Computed values

We ran r²SCAN-D4/SMD//B3LYP-D4 with 12 explicit outer waters on the reaction [Co(H₂O)₆]²⁺ + C₂F₃O₂⁻ ⇌ [Co(C₂F₃O₂)(H₂O)₅]⁺ + H₂O in aqueous solution (ligand, in any protonation state: trifluoroacetate) (remark: the same calculation in ωB97M-V/SMD missed its lab check; the method's mean absolute error on like measurements is 1.9 log units) and found that its log10 of the binding constant at 25 °C is 1.8.